First-principles data

crystal & system & method & remark & result \\
\hline
substrate-free Hf0.5Zr0.5O2 film with a thickness of 2 cation layers, cut parallel to the (111) plane of the polar Pca21 crystal & spontaneous polarization along c, Hf/Zr/Hf/Zr plane sequence, 1 OH⁻/45 Å² added to the + face, 1 H⁺/45 Å² to the − face & one-shot HSE06 on r2SCAN+rVV10 orbitals and geometries & not checked against measurements; sensitive to the arrangement of H; the k-mesh can miss a band edge & χ (bulk CBM, P⁺ surface) 1.94 eV; bulk-based EA of the negatively polarized surface 1.55 eV \\
substrate-free ZrO2 film with a thickness of 3 cation layers, cut parallel to the (001) plane of the polar Pca21 crystal & 2 adsorbed H2O per face in a 27 Å² cell, negative face given 1 H⁺ taken from the positive face, polar direction c & HSE06 on r2SCAN+rVV10 geometries & not checked against measurements; sensitive to the arrangement of H; the k-mesh can miss a band edge & χ (bulk CBM, P⁺ surface) 1.40 eV; bulk-based EA of the negatively polarized surface 1.02 eV \\
a free-standing (100) film of 8 cation layers cut from tetragonal (P42/nmc) HfO2 & indexed on a 3.6 × 3.6 × 5.2 Å cell, with 1 H2O taken up on each face per 37 Å² cell & one-shot HSE06 on r2SCAN+rVV10 orbitals and geometries & not checked against measurements; it may have no barrier to the lower form; sensitive to the arrangement of H; only metastable; the k-mesh can miss a band edge & electron affinity from the bulk band edge for the surface with the higher vacuum level 2.25 eV; bulk-referenced electron affinity (lower-vacuum-level side) 1.14 eV \\
free-standing (110)-oriented anatase TiO2 film (I41/amd, 10 cation layers thick) & unpassivated & HSE06 on r2SCAN+rVV10 geometries & not checked against measurements; the k-mesh can miss a band edge & electron affinity from the bulk CBM, averaged over both surfaces 4.32 eV \\